At the r²SCAN level, Mg₂OS (Pmmn) (under biaxial strain of +1.6% in the (001) plane) shows an energy relative to the unstrained structure of 4.461 meV atom⁻¹ and a mean in-plane stress (negative in compression) of 3.262 GPa. At the optPBE-vdW level, α-SnS (+1% [001] uniaxial strain) shows an energy relative to the unstrained structure of 0.109 meV atom⁻¹ and a uniaxial stress (+ tensile, − compressive) of 0.164 GPa. According to r²SCAN, ordered CdS₀.₇₅Te₀.₂₅ (Cm) (-1% [100] uniaxial strain) has an energy relative to the unstrained structure of 0.370 meV atom⁻¹ and a uniaxial stress (+ tensile, − compressive) of -0.427 GPa. According to MEAM (force field), V (Im3̄m) (-1.5% [111] uniaxial strain) has an energy relative to the unstrained structure of 1.255 meV atom⁻¹ and a uniaxial stress (+ tensile, − compressive) of -1.923 GPa. According to PET-OMAD-S (machine-learned potential), omega-Nb (-1.5% [11̄00] uniaxial strain) has an energy relative to the unstrained structure of 1.582 meV atom⁻¹ and a uniaxial stress (+ tensile, − compressive) of -1.902 GPa. At the TM level, rhombohedral perovskite KNbO₃ (-1.5% [11̄00] uniaxial strain) shows an energy relative to the unstrained structure of 1.679 meV atom⁻¹ and a uniaxial stress (+ tensile, − compressive) of -2.500 GPa. At the r²SCAN level, Hg₂Mg₄SeTe₅ (P3m1) (+0.8% [112̄0] uniaxial strain) shows an energy relative to the unstrained structure of 0.241 meV atom⁻¹ and a uniaxial stress (+ tensile, − compressive) of 0.287 GPa. At the GGA-PBEsol level, atokite (Pd₃Sn) (under biaxial strain of -1.5% in the (111) plane) shows an energy relative to the unstrained structure of 7.205 meV atom⁻¹ and a mean in-plane stress (negative in compression) of -5.130 GPa. According to PET-OMAD-S+D3(BJ) (machine-learned potential), ordered Zn₀.₄Cd₀.₆S₀.₂Se₀.₈ (Imm2) (biaxially strained by +1.5% in the (001) plane, cell otherwise fixed) has an energy relative to the unstrained structure of 4.322 meV atom⁻¹ and a mean in-plane stress (negative in compression) of 1.837 GPa. At the GGA-PBEsol level, InGaAl2O6 (R-3) (+0.5% uniaxial strain along [0001]) shows an energy relative to the unstrained structure of 0.208 meV atom⁻¹ and a uniaxial stress (+ tensile, − compressive) of 1.258 GPa. At the r2SCAN+SOC level, FrYSe₂ (R3̄m) (+0.8% [112̄0] uniaxial strain) shows an energy relative to the unstrained structure of 0.364 meV atom⁻¹ and a uniaxial stress (+ tensile, − compressive) of 0.433 GPa. At the r²SCAN level, Cs₂PoBrCl₅ (I4mm) (under biaxial strain of +1% in the (100) plane) shows an energy relative to the unstrained structure of 0.450 meV atom⁻¹ and a mean in-plane stress (negative in compression) of 0.216 GPa. At the PET-OMat-S (machine-learned potential) level, RhPd5 (P4/mmm) (-1% biaxial strain in the (100) plane) shows an energy relative to the unstrained structure of 2.258 meV atom⁻¹ and a mean in-plane stress (negative in compression) of -2.416 GPa. At the PET-OMat-S (machine-learned potential) level, SnGe (R-3m) (+2% biaxial strain in the (0001) plane, other dimensions held) shows an energy relative to the unstrained structure of 7.133 meV atom⁻¹ and a mean in-plane stress (negative in compression) of 1.766 GPa. At the GFN1-xTB (tight binding) level, Ga3AlPAs3 (Pmm2) (+3% biaxial strain in the (001) plane) shows an energy relative to the unstrained structure of 10.30 meV atom⁻¹ and a mean in-plane stress (negative in compression) of 2.310 GPa. According to GGA-PBEsol, PbO (Imm2) (under biaxial strain of -0.8% in the (001) plane) has an energy relative to the unstrained structure of 0.607 meV atom⁻¹ and a mean in-plane stress (negative in compression) of -0.635 GPa.